At the HSE06 on r2SCAN geometries level, an O atom (bonded to 1 In and 1 Ga at 1.79 to 2.02 Å) in a-InGaZnO4 (defect-free, quenched sample 8) (remark: such values missed their lab check; a learned potential made the glass) shows an oxygen-17 quadrupolar coupling C_Q of -6.38 MHz.
According to HSE06 on r2SCAN geometries, an O atom (bonded to 2 In and 2 Zn; 3.45 Å from the defect) at interstitial H (charge -1; as a hydroxyl; nearest metals Zn at 2.6 Å, In at 2.7 Å, In at 2.8 Å, Zn at 2.9 Å and Zn at 2.9 Å) in amorphous In-Zn mixed oxide with a molar In-to-Zn ratio of 1:3 (remark: such values missed their lab check; a learned potential made the glass; it may ionize in a larger cell; metals trap two of the electrons, and in HSE06 such forms are almost never as stable as charge +1) has an oxygen-17 quadrupolar coupling C_Q of 2.13 MHz.
According to LAK on r2SCAN geometries, an O atom (bonded to 3 In and 1 Ga; 2.80 Å from the defect) at interstitial H (charge -1; as a hydroxyl; nearest metals Ga at 2.3 Å, In at 2.4 Å, In at 2.6 Å, Zn at 2.7 Å and In at 2.9 Å) in a-InGaZnO (In:Ga:Zn = 2:1:2) (remark: such values missed their lab check; a learned potential made the glass; metals trap two of the electrons, and in HSE06 such forms are almost never as stable as charge +1) has an oxygen-17 quadrupolar coupling C_Q of -2.55 MHz.
At the HSE06 on r2SCAN geometries level, an O atom (bonded to 1 In and 2 Ga; 2.40 Å from the defect) at interstitial H (charge +1; as a hydroxyl; nearest metals Ga at 2.4 Å, In at 2.5 Å, Ga at 2.5 Å, Zn at 2.6 Å and Ga at 2.9 Å) in amorphous In-Ga-Zn oxide (In:Ga:Zn = 2:2:1) (remark: such values missed their lab check; a learned potential made the glass) shows an oxygen-17 quadrupolar coupling C_Q of 4.81 MHz.
At the r²SCAN level, an O atom (bonded to 1 In and 3 Zn at 1.96 to 2.17 Å) in a-InGaZnO (In:Ga:Zn = 2:1:3) (defect-free, quenched sample 2) (remark: such values missed their lab check; a learned potential made the glass) shows an oxygen-17 quadrupolar coupling C_Q of -1.55 MHz and a η (EFG) of 0.42.
At the HSE06 on r2SCAN geometries level, an O atom (bonded to 2 In and 2 Ga; 2.18 Å from the defect) at an O vacancy (charge +2; the missing O was bonded to 1 In and 2 Ga; nearest metals Ga at 2.1 Å, In at 2.4 Å, Ga at 2.5 Å, Ga at 3.2 Å and Ga at 3.4 Å) in a-InGaZnO (In:Ga:Zn = 1:2:1) (remark: such values missed their lab check; a learned potential made the glass) shows an oxygen-17 quadrupolar coupling C_Q of 3.01 MHz.
At the r2SCAN with semicore states level, an O atom (bonded to 4 Ga at 1.98 to 2.15 Å) in a-Ga2O3 (defect-free, quenched sample 2) (remark: such values missed their lab check; a learned potential made the glass; the sign means little, as η is near 1) shows an oxygen-17 quadrupolar coupling C_Q of 2.65 MHz.
According to r²SCAN, an O atom (bonded to 1 In, 1 Ga and 1 Zn at 1.78 to 2.08 Å) in a-InGaZnO (In:Ga:Zn = 1:3:6) (defect-free, quenched sample 2) (remark: such values missed their lab check; a learned potential made the glass) has an oxygen-17 quadrupolar coupling C_Q of 5.30 MHz and a η (EFG) of 0.31.
According to r²SCAN, an O atom (bonded to 1 In and 3 Zn; 3.82 Å from the defect) at interstitial H (charge +1; as a hydroxyl; nearest metals Zn at 2.2 Å, Zn at 2.4 Å, Zn at 2.5 Å, In at 2.6 Å and In at 2.7 Å) in amorphous In-Zn mixed oxide with a molar In-to-Zn ratio of 1:1 (remark: such values missed their lab check; a learned potential made the glass; includes a lasting rearrangement of the glass) has an oxygen-17 quadrupolar coupling C_Q of 2.99 MHz and a η (EFG) of 0.05.
At the HSE06 on r2SCAN geometries level, an O atom (bonded to 2 In and 2 Ga; 3.22 Å from the defect) at an O vacancy (charge 0; the missing O was bonded to 2 In and 1 Ga; nearest metals Ga at 1.4 Å, In at 1.8 Å, In at 2.3 Å, Zn at 2.7 Å and Zn at 3.4 Å) in a-InGaZnO (In:Ga:Zn = 4:2:3) (remark: such values missed their lab check; a learned potential made the glass) shows an oxygen-17 quadrupolar coupling C_Q of 4.40 MHz.
According to r²SCAN, an O atom (bonded to 1 Ga and 2 Zn; 2.76 Å from the defect) at interstitial H (charge -1; as H on metal; nearest metals Ga at 1.6 Å, Zn at 2.1 Å, Ga at 2.6 Å, Zn at 2.7 Å and Ga at 3.1 Å) in a-InGaZnO (In:Ga:Zn = 1:1:2) (remark: such values missed their lab check; a learned potential made the glass; usually not the lowest form at this charge) has an oxygen-17 quadrupolar coupling C_Q of 4.42 MHz and a η (EFG) of 0.40.
At the LAK on r2SCAN geometries level, an O atom (bonded to 4 Zn; 3.93 Å from the defect) at interstitial H (charge +1; as a hydroxyl; nearest metals Zn at 2.5 Å, Zn at 2.5 Å, Zn at 2.6 Å, Zn at 2.7 Å and Zn at 2.8 Å) in amorphous In-Zn mixed oxide with a molar In-to-Zn ratio of 1:5 (remark: such values missed their lab check; a learned potential made the glass; includes a lasting rearrangement of the glass) shows an oxygen-17 quadrupolar coupling C_Q of 2.36 MHz.
According to LAK on r2SCAN geometries, an O atom (bonded to 2 Ga and 2 Zn; 3.46 Å from the defect) at an O vacancy (charge +2; the missing O was bonded to 1 Ga and 2 Zn; nearest metals Zn at 2.0 Å, Ga at 2.0 Å, Zn at 2.5 Å, Zn at 3.2 Å and Ga at 3.2 Å) in amorphous Ga-Zn mixed oxide with a molar Ga-to-Zn ratio of 1:5 (remark: such values missed their lab check; a learned potential made the glass) has an oxygen-17 quadrupolar coupling C_Q of -2.29 MHz.
At the LAK on r2SCAN geometries level, an O atom (bonded to 4 In at 2.10 to 2.32 Å) in amorphous In-Ga oxide (In:Ga = 1:1) (defect-free, quenched sample 4) (remark: such values missed their lab check; a learned potential made the glass; the sign means little, as η is near 1) shows an oxygen-17 quadrupolar coupling C_Q of -1.21 MHz.
At the LAK on r2SCAN geometries level, an O atom (bonded to 3 In at 2.05 to 2.19 Å) in a-In2O3 (defect-free, quenched sample 2) (remark: such values missed their lab check; a learned potential made the glass) shows an oxygen-17 quadrupolar coupling C_Q of 2.79 MHz.
According to r²SCAN, an O atom (bonded to 4 In; 2.52 Å from the defect) at interstitial H (charge -1; as H on metal; nearest metals In at 2.0 Å, In at 2.0 Å, In at 2.7 Å, In at 3.1 Å and In at 3.2 Å) in amorphous In-Zn oxide (In:Zn = 5:1) (remark: such values missed their lab check; a learned potential made the glass; usually not the lowest form at this charge; includes a lasting rearrangement of the glass) has an oxygen-17 quadrupolar coupling C_Q of -2.26 MHz and a η (EFG) of 0.83.